DFT results

the aqueous conversion of [Ni(SO4)(OH)(H2O)4]⁻ (octahedral, triplet, ligand bound by 1 sulfuryl O) to [Ni(SO4)(OH)(H2O)3]⁻ (square pyramidal, triplet, ligand bound by 1 sulfuryl O), balanced by liquid water; ligand, in any protonation state: sulfate; r2SCAN-D4/SMD//B3LYP-D4 with no outer waters (remark: not checked against measurements); ΔG° at 25 °C: 11.3 kJ/mol
two-atom system of uncharged Co and Pd in free space, b = 0 trajectory on the lowest electronic state found, as a function of relative translational energy; scalar-relativistic Hartree-Fock (remark: not checked against measurements); classical turning point at 3000 eV: 0.4312 Å
(2×2) oxygen-covered Ru(0001) surface at 1/4 monolayer coverage in hcp sites, reaction ZnEt2 → ZnEt* + Et* (dissociative adsorption), surface supercell of 1.01 nm²; r2SCAN+rVV10 (remark: crowded by its periodic images); change in zero-point energy on adsorption, before reaction: -0.03 eV
a-Si₃N₄ with 4.3 NH₂/nm² and 4.3 NH/nm², Br atom (in Br3Hf; bonded to Hf) of reacted HfBr4 (split into Br3Hf (on N) and Br (on Si)), θ = 0.86 nm⁻²; HSE06 ΔSCF on r2SCAN+rVV10 geometries (remark: not checked against measurements; one small patch, and a learned potential made the glass; the surface is metastable, as it has a lower form; other products may be lower); Br 3d5/2 core-electron binding energy shift (ΔCEBE) relative to Br bound to Hf in an isolated HfBr₄ molecule: -3.56 eV
amorphous 3:1:1 indium-gallium-zinc oxide, In atom (bonded to 6 O; 3.65 Å from the defect) at an O vacancy (charge 0; the missing O was bonded to 2 In, 1 Ga and 1 Zn; nearest metals In at 1.4 Å, Ga at 1.7 Å, Zn at 2.5 Å, In at 2.5 Å and In at 3.7 Å); LAK on r2SCAN geometries (remark: such values missed their lab check, which had only other elements; a learned potential made the glass); ¹¹⁵In NQCC (C_Q): 103 MHz
two-atom system of uncharged Ti and Mn in free space, lowest state found, referenced to the free atoms; scalar-relativistic CCSD(T) (remark: not checked against measurements; less sure, as one determinant describes the pair poorly); potential energy of interaction with the atoms 1.3 Å apart: 7.336 eV; potential energy of interaction with the atoms 1.4 Å apart: 3.479 eV; potential energy of interaction with the atoms 1.5 Å apart: 1.840 eV; potential energy of interaction with the atoms 1.6 Å apart: 0.870 eV; potential energy of interaction with the atoms 1.8 Å apart: 0.270 eV
Cr(CO)₆ on p(2×2)-O/Ir(111), 0.25 ML O in fcc hollows, coverage 0.98 per nm², reacted: split into CrC4O4 (on Ir), CO2 (with O from the surface, unbound) and CO (on Ir), 2 Cr-C bonds opened; r2SCAN+rVV10 (remark: not checked against measurements; other products may be lower); reactive adsorption energy relative to the gas-phase molecule (negative = exothermic): -3.10 eV
NiAl [Pm-3m], cleavage on the (111) plane, cut between atomic planes 0.83 Å apart, with Ni outermost on one side and Al on the other; PBEsol on rescaled r2SCAN geometries (remark: not checked against measurements); work of cleavage into two relaxed (1×1) surfaces: 4.56 J/m2; unrelaxed work of separation (both surfaces combined): 4.89 J/m2; ideal cleavage strength (rigid separation, estimated at the opening where the r2SCAN stress peaks): 27.9 GPa
rutile TiO2 [P42/mnm], Al on Ti's site, charge 0, spin 1/2, about C1 symmetry, nucleus: O with 3 Ti at 1.95 to 1.96 Å, 2.73 Å from the atom with the most spin, mean of 2 alike; DFT-HSE06; l = 1 component of the spin population in the atom's PAW sphere: 0.017 electrons
amorphous SiO2, one HF molecule, at one cell's bottleneck, in a ring of 7 Si and 7 O atoms, centred 2.22 Å from the nearest atom of the undisturbed glass, closest contact H to O 1.51 Å; r2SCAN on r2SCAN+rVV10 geometries (remark: not checked against measurements; a learned potential made the glass; one of the path's saddles is unconfirmed, so the barrier may be too low); permeation barrier (highest point on the lowest-barrier path through the glass, relative to the free gas): 0.19 eV; percolation barrier for diffusion through the glass, measured from the deepest site: 0.58 eV
In-Zn-O in the amorphous phase (In:Zn at. ratio 1:1), O atom (bonded to 3 In and 1 Zn; 3.31 Å from the defect) at an O vacancy (charge 0; the missing O was bonded to 1 In and 3 Zn; nearest metals Zn at 1.4 Å, Zn at 1.8 Å, Zn at 1.9 Å, In at 2.3 Å and Zn at 3.0 Å); HSE06 on r2SCAN geometries (remark: such values missed their lab check; a learned potential made the glass); C_Q(¹⁷O): 2.17 MHz
interstitial O₂ in amorphous Ga-Zn-O (Ga:Zn = 1:5), void-edge site that at charge 0 holds end-on triplet O₂, distal O not bonded to a metal, proximal O 2.46 Å from Zn, E_F at the conduction band bottom, measured against gas-phase O₂; HSE06 (relaxed in HSE06) (remark: a learned potential made the glass; not checked against measurements, and a related check on crystals missed; without dispersion; one site in one model); charged-state formation energy (q = 0): 0.72 eV
conversion of HF + P(O)(OH)₂(OP(O)(OH)₂) to P(O)F(OH)₂ + H₃PO₄ in water, in pure water, 1 M undissociated molecules, continuum solvation only; ωB97M-V/C-PCM//B3LYP-D4 (remark: checked against only a few measurements); G(products) − G(reactants) at 25 °C: -29.7 kJ/mol
surface reaction Mo(CH₃)Cl₄_ads → MoCl₄_ads + CH₃_ads over Mo(321); optB88-vdW//rev-vdW-DF2 (remark: this method puts whole depositions too far uphill); ΔE_r (each adsorbed species calculated separately): -1.10 eV
*CHC + *O → *C2 + *OH on Co(0001); optB88-vdW//rev-vdW-DF2 (remark: not checked against measurements); ΔE_r (each adsorbed species calculated separately): 0.78 eV
the aqueous cleavage of the Ge-Ge bond of GeF3-GeH3 (a cluster model of germanium) by F⁻, 3 further explicit waters, etchant at 1 mol/L, associative path; ωB97M-V/SMD//B3LYP-D4 (remark: this method missed its lab check; the change with temperature is unreliable; ωB97M-V's barriers for Ge and SiGe are far above those from measured etch rates); largest free energy barrier at 80 °C measured from the reactants or any preceding minimum: 148.0 kJ/mol; decadic logarithm of the Eyring–Polanyi rate per bond in s⁻¹ at 80 °C with etchant at 1 mol dm⁻³: -9.0
clean TiN (100) facet, reaction [C6H6N]* + Hf(NMe2)4 → NMe2* + [C6H6N]Hf(NMe2)3 (Hf(NMe2)4 = tetrakis(dimethylamido)hafnium) at a full inhibitor layer of aniline (bound by aniline → C6H6N* + ½ H2; 4.5 per nm²), supercell area of 1.78 nm²; rev-vdW-DF2//r2SCAN+rVV10 (remark: not checked against measurements; from a constrained structure, not a true saddle; its electronic state is in doubt); ΔE‡ (from the adsorbed state): 4.53 eV
P42/nmc tetragonal Hf₀.₅Zr₀.₅O₂, Ca on 3.12% of cation sites, compensating O vacancies on 1.56% of O sites, film constrained in plane to the (001) net of the polar phase, biaxially strained by -1%, own lowest-energy orientation, alloy modeled by one Zr₁₆Hf₁₅CaO₆₃ SQS; HSE06 on r2SCAN+rVV10 geometries (remark: not checked against measurements); calculated E_gap (counting any defect levels): 5.61 eV
gas-phase dissociative ionization e⁻ + AlMe2(SiMe3) → AlMe(SiMe3) + CH3⁺ + 2 e⁻; PBE0-D3(BJ)//ωB97X-D3(BJ) (remark: not checked against measurements); 0 K thermochemical threshold energy: 13.25 eV
gas-phase reaction MoO2Cl2(NH3) → MoO2Cl2 + NH3; ωB97M-V//PBE0-D3(BJ) (remark: this method missed its lab check); bond dissociation enthalpy (BDE) at 298 K: 66.0 kJ/mol; free energy change ΔG for the reaction at 298 K, 1 bar: 24 kJ/mol; free energy change ΔG for the reaction at 500 K, 1 bar: -5 kJ/mol; free energy change ΔG for the reaction at 700 K, 1 bar: -34 kJ/mol
AlMe2Cl on H-terminated Si(100)-(2×1) with one H per dimer atom, molecularly adsorbed at 0.85 per nm²; CCSD(T)-corrected RPA+rSE//r2SCAN+rVV10 (remark: not checked against measurements; counts from the monomer, though the vapour can be largely dimers); adsorption energy E_ads (negative = exothermic): -0.58 eV
reactant complex of the gas-phase ligand exchange Rh(cod)Cp + AlCl3 → Rh(cod)Cl + AlCpCl2, singlet; cod: 1,5-cyclooctadiene; ωB97X-D3(BJ); d(Rh–C) for the bond broken by the reaction: 2.21 Å; Mayer bond order of the reaction's scissile Rh–C bond: 1.66; d(Al–Cl) for the bond broken by the reaction: 2.11 Å; Mayer bond order of the reaction's scissile Al–Cl bond: 1.14; Rh-Cl bond distance (bond that forms during the reaction): 5.18 Å; Rh-Cl MBO (bond formed on reaction): 0.00
oxygen vacancy in amorphous mixed In–Zn oxide, metal ratio In:Zn = 2:1, E_F at CBM, ½O₂ as reference state, 168-atom structure no. 8; HSE06 (relaxed in HSE06) (remark: a learned potential made the glass; not checked against measurements); defect formation energy at the lowest-energy site, q = +2: 1.12 eV; defect formation energy at the lowest-energy site, q = 0: 2.55 eV
gaseous AlMe2(acac)⁺, doublet, cation of: (acetylacetonato)dimethylaluminium; ωB97X-D3(BJ); O–Al–O angle: 99 deg